DFT results

cubic Nb (Fd3̄m, No. 227) by r2SCAN (remark: without LO-TO splitting) => highest Γ-point phonon frequency 343 1/cm
tetragonal Ga₂FeTe₄ (P4̄2m, No. 111), -2.4% strain applied along the [001] axis by PBEsol (remark: not the ground state; without LO-TO splitting) => highest Γ-point phonon frequency 234 1/cm
orthorhombic Au₂RbCsO₄ (Amm2, No. 38) by HSE06 (remark: without LO-TO splitting) => highest Γ-point phonon frequency 630 1/cm
rhombohedral ZnHg₂MgTe₄ (R3m, No. 160) by r2SCAN (remark: without LO-TO splitting) => highest Γ-point phonon frequency 262 1/cm
tetragonal Co₂RbP₂ (I4/mmm, No. 139) by BLYP (remark: without LO-TO splitting) => highest Γ-point phonon frequency 355 1/cm
trigonal InRbSbH (P3m1, No. 156) by r2SCAN (remark: without LO-TO splitting) => highest Γ-point phonon frequency 1421 1/cm
Ag3Ga (Pm-3m) by PBEsol (remark: without LO-TO splitting) => highest Γ-point phonon frequency 171 1/cm
tetragonal Cu₆AlIr (P4/mmm, No. 123) by PET-MAD-S 1.6 (machine-learned potential) (remark: without LO-TO splitting) => highest Γ-point phonon frequency 291 1/cm
tetragonal InNi₂Zn (P4/mmm, No. 123) by r2SCAN (remark: without LO-TO splitting) => highest Γ-point phonon frequency 239 1/cm
Cd2Au3Si (R-3m) by r2SCAN (remark: without LO-TO splitting) => highest Γ-point phonon frequency 313 1/cm
monoclinic Zn₃BeSe₂STe (Cm, No. 8) by r2SCAN (remark: without LO-TO splitting) => highest Γ-point phonon frequency 470 1/cm
trigonal MgScRbBr₆ (P312, No. 149) by r2SCAN (remark: without LO-TO splitting) => highest Γ-point phonon frequency 290 1/cm
rhombohedral Sn₂CdPb₂S₅ (R3̄m, No. 166), (0001)-plane biaxial strain: +1.5%, cell clamped out of plane by PET-MAD-S 1.6 (machine-learned potential) (remark: without LO-TO splitting) => highest Γ-point phonon frequency 243 1/cm
tetragonal ZnPtY₂ (P4/mmm, No. 123) by HSE06 (remark: without LO-TO splitting) => highest Γ-point phonon frequency 180 1/cm
cubic RhRuZrMg (F4̄3m, No. 216) by HSEsol (remark: without LO-TO splitting) => highest Γ-point phonon frequency 314 1/cm
rhombohedral Sn₅SSe₂Te₂ (R3m, No. 160), lattice parameters set to Pb₅SSe₂Te₂ values by PBEsol (remark: without LO-TO splitting) => highest Γ-point phonon frequency 182 1/cm